Computed values

| Crystal | Symmetry | System | Functional | Remark | Result | experiment |
|---|---|---|---|---|---|---|
| K3Cl2Br | P-6m2, #187 | - | MACE-MPA-0 (machine-learned potential) | - | lowest zone-centre optic mode frequency (negative when imaginary) 53.11 cm⁻¹ | - |
| Ni2SiGe | Pmc2_1, #26 | - | SevenNet-0 (machine-learned potential) | - | lowest zone-centre optic mode frequency (negative when imaginary) 89.62 cm⁻¹ | - |
| TaNbS4 | P-6m2 | +2.4% biaxial strain in the (0001) plane | rVV10 | - | lowest zone-centre optic mode frequency (negative when imaginary) 29.56 cm⁻¹ | - |
| Mo2S3Te | P3m1, #156 | -1.5% axial strain in the [0001] direction | PET-OMat-S+D3(BJ) (machine-learned potential) | - | lowest zone-centre optic mode frequency (negative when imaginary) 33.13 cm⁻¹ | - |
| SrTiO3 | P4mm, #99 | - | PBEsol | doubtful | lowest zone-centre optic mode frequency (negative when imaginary) -26.14 cm⁻¹; extraordinary minus ordinary refractive index -0.030 | SrTiO3 (phase not stated): size of the birefringence 0.0024 (single crystal, fully 18O-substituted, approximate low-temperature maximum, under 1.40 kV/cm along [110], rotating analyzer) |
| Fe7Co | Pmmm, #47 | - | EAM (force field) | - | lowest zone-centre optic mode frequency (negative when imaginary) 24.46 cm⁻¹ | - |
| wurtzite ZnS | P63mc | - | PBE | - | lowest zone-centre optic mode frequency (negative when imaginary) 66.06 cm⁻¹; mean electronic dielectric constant ε∞ 5.845 | ZnS (phase not stated): electronic permittivity 5.07 (square of refractive index, labelled sodium D line) |
| Sb2Te3 | R-3m, #166 | - | LDA | - | lowest zone-centre optic mode frequency (negative when imaginary) 57.82 cm⁻¹ | - |
| CeB6 | Pm-3m, #221 | - | PBEsol | - | lowest zone-centre optic mode frequency (negative when imaginary) 178.0 cm⁻¹ | - |
| NbS2 | - | nanosheet, in the unit cell of NbSe2 | PBEsol | - | lowest zone-centre optic mode frequency (negative when imaginary) 194.9 cm⁻¹ | - |
| Na3Y3Se5S | Cm, #8 | at 2 GPa | PBEsol | - | lowest zone-centre optic mode frequency (negative when imaginary) 80.97 cm⁻¹; mean electronic dielectric constant ε∞ 6.258; isotropically averaged refractive index n(λ → ∞) 2.502 | - |
| Al4PAs3 | R3m, #160 | - | PET-OMAD-S (machine-learned potential) | - | lowest zone-centre optic mode frequency (negative when imaginary) 56.38 cm⁻¹ | - |